First-principles data

the attack by the O atom of aqueous NH$_{2}$OH on HfO$_{2}$ (modeled by the Hf(OH)$_{3}$-OHf(OH)$_{3}$ cluster) with rupture of the Hf–O bond (3 additional explicit H₂O, etchant at 1 mol L⁻¹, path starting with binding of the new group at the metal center) was studied in r2SCAN-D4/SMD//B3LYP-D4 (remark: this method missed its lab check; includes the metal's uptake of water; the metal may hold too few waters; forms with a further bridge, which can be much lower, were left out), where its Gibbs free energy change from the separated reactants to the product complex at 25 °C equals -67.4 kJ mol⁻¹.
In–O bond cleavage in In(OH)$_{2}$(H$_{2}$O)-OIn(OH)$_{2}$(H$_{2}$O) (a cluster model of In$_{2}$O$_{3}$) by H$_{2}$O$_{2}$ in aqueous solution with the reagent's O–O bond left intact (3 additional explicit H₂O, etchant at 1 mol L⁻¹, path starting with binding of the new group at the metal center) was studied in ωB97M-V/C-PCM//B3LYP-D4 (remark: this method missed its lab check; includes the metal's uptake of water; the metal may hold too few waters; forms with a further bridge, which can be much lower, were left out), where its Gibbs free energy change from the separated reactants to the product complex at 25 °C equals -11.3 kJ mol⁻¹.
the aqueous cleavage of the Si-O bond of Si(CH2SiH3)(OH)2-OSiH3 (a cluster model of a low-k film or a silane's monolayer) by HF2⁻ (3 additional explicit water molecules, 1 M etchant, associative mechanism) was studied in r2SCAN-D4/SMD//B3LYP-D4 (remark: this method missed its lab check), where its Gibbs free energy change from the separated reactants to the product complex at 25 °C equals 4.3 kJ mol⁻¹.
the aqueous cleavage of the Si-N bond of Si(CH3)2(NH2)-NHSiH3 (a cluster model of SiCN) by acid hydrolysis with H3O⁺ (3 further explicit waters, etchant at 1 mol/L, associative path) was studied in ωB97M-V/SMD//B3LYP-D4 (remark: this method missed its lab check), where its Gibbs free energy change from the separated reactants to the product complex at 25 °C equals -54.3 kJ mol⁻¹.
NH$_{3}$-assisted hydrolysis of the Si–N bond in the silicon nitride cluster model SiF$_{3}$-NHSiH$_{3}$ in aqueous solution (3 additional explicit water molecules, 1 M etchant, associative mechanism) was studied in ωB97M-V/C-PCM//B3LYP-D4 (remark: this method missed its lab check), where its Gibbs free energy change from the separated reactants to the product complex at 25 °C equals -61.1 kJ mol⁻¹.
Within PBE0-D3(BJ)/SMD//B3LYP-D4, the aqueous cleavage of the Si-O bond of SiF3-OPO(OH)2 (a cluster model of phosphosilicate glass) by water (3 further explicit waters, in pure water, associative path) (remark: this method missed its lab check) is found to have a Gibbs free energy change from the separated reactants to the product complex at 25 °C of -41.3 kJ mol⁻¹.
Within r2SCAN-D4/SMD//B3LYP-D4, the reaction of Si(OSiH$_{3}$)F$_{2}$–OSiH$_{3}$ (model compound for SiO$_{2}$) with HF and the H$_{3}$O⁺ ion that cleaves the Si–O linkage in water (associative reaction path, 1 M etchant as a preformed complex, 3 added explicit waters) (remark: this method missed its lab check) is found to have a Gibbs free energy change from the separated reactants to the product complex at 25 °C of 35.8 kJ mol⁻¹.
Ge-O bond breaking by acid hydrolysis (H$_{3}$O⁺, aqueous) in the GeCl$_{3}$-OGeH$_{3}$ cluster model of GeO$_{2}$ (3 additional explicit water molecules, 1 M etchant, associative mechanism) was studied in r2SCAN-D4/SMD//B3LYP-D4 (remark: this method missed its lab check), where its Gibbs free energy change from the separated reactants to the product complex at 25 °C equals 39.6 kJ mol⁻¹.
the reaction in which H$_{3}$PO$_{4}$ cleaves the Zr–N bond of Zr(OH)$_{3}$-NH$_{2}$, a model fragment of an oxidised zirconium nitride surface, in an aqueous medium (3 additional explicit H₂O, etchant at 1 mol L⁻¹, path starting with binding of the new group at the metal center) was studied in r2SCAN-D4/SMD//B3LYP-D4 (remark: this method missed its lab check; includes the metal's uptake of water; the metal may hold too few waters), where its Gibbs free energy change from the separated reactants to the product complex at 25 °C equals -162.3 kJ mol⁻¹.
Within DLPNO-CCSD(T)/CBS//B3LYP-D4 plus ωB97M-V/SMD solvation, the aqueous cleavage of the Si-Si bond of Si(SiH3)(OH)F-SiH3 (a cluster model of silicon) by OH⁻ (3 further explicit waters, etchant at 1 mol/L, associative path) (remark: this method missed its lab check) is found to have a Gibbs free energy change from the separated reactants to the product complex at 25 °C of -135.5 kJ mol⁻¹.
Within PBE0-D3(BJ)/SMD//B3LYP-D4, Si–Ge bond cleavage in SiH(GeH$_{3}$)F-GeH$_{3}$ (a cluster model of SiGe) by HF$_{2}$⁻ in aqueous solution (3 additional explicit water molecules, 1 M etchant, associative mechanism) (remark: this method missed its lab check) is found to have a Gibbs free energy change from the separated reactants to the product complex at 25 °C of -68.4 kJ mol⁻¹.
aqueous Si-O bond rupture in the SiF$_{3}$-OSi(NH$_{2}$)$_{3}$ cluster model of Si oxynitride with OH⁻ as the etching species (3 additional explicit water molecules, 1 M etchant, associative mechanism) was studied in PBE0-D3(BJ)/SMD//B3LYP-D4 (remark: this method missed its lab check), where its Gibbs free energy change from the separated reactants to the product complex at 25 °C equals -57.4 kJ mol⁻¹.